Computed values

Crystal, Space group, Theory, Remark, Result
γ-Li3PO4(110) deposited on tetragonal SnO2(101), -, r2SCAN+rVV10, -, work of separation 1.26 J/m²; shortest distance across 1.84 Å; interface dipole -0.861 eV
cubic Na2S(110)/B1 NaI(110) stack, -, r2SCAN+rVV10 with HSE06 band edges, -, valence offset (film less substrate) 0.614 eV; conduction offset (film less substrate) -0.269 eV
Fe3Mn2Si, P4mm, r2SCAN meta-GGA, -, bulk modulus 134 GPa
rhodium vanadate, I41md, r2SCAN meta-GGA, -, density 5.96 g/cm³; energy above competing phases 24 meV/atom; cohesive energy 5.41 eV/atom
a-Al2O3 covered by Ir3Sr, -, r2SCAN meta-GGA, a learned potential made the glass, work function of the parted electrode 2.49 eV; unrelaxed work of separation 1.87 J/m²
Ta6LiC6F2, P-4m2, r2SCAN meta-GGA, -, bulk modulus 214 GPa
trigonal La2O3(0001) deposited on rhombohedral KErS2(0001), -, r2SCAN+rVV10, -, work of separation 0.326 J/m²; shortest distance across 2.91 Å; interface dipole 1.18 eV
MoTe2 on PdS2, -, HSE06 with r2SCAN's spin-orbit shift, -, computed lower sheet's gap 2.21 eV; computed upper sheet's gap 1.37 eV